Computed values

Q: What does r²SCAN+rVV10 give for a T-phase (P42/nmc) ZrO$_2$ (100) film with 16 layers of metal ions and vacuum on both sides (Miller indices referred to a 3.6 × 3.6 × 5.2 Å cell, clean surface) (remark: not checked against measurements)?
A: The mean cation Bader charge in cation layer 7 (counted from the surface, mean of both faces) is 2.69 e and the mean cation Bader charge in cation layer 8 (counted from the surface, mean of both faces) is 2.69 e.